First-principles data

Calculations on CoNi2Cu [Pmm2] with WC yield a calculated band gap of 0.00 eV.
Calculations on Cs<sub>2</sub>SBr<sub>3</sub>I<sub>3</sub> [R3m] with LDA (VWN) yield a calculated band gap of 0.74 eV.
Calculations on Co3Fe2Pt [Pmm2] with PW91 yield a calculated band gap of 0.00 eV.
Measurements on ZnSiP2 (I-42d) find a band gap of 2.08 eV (300 K, pseudodirect, reflectance spectra). Calculations on chalcopyrite-type zinc silicon diphosphide with HSE06@PBE yield a calculated band gap of 2.05 eV.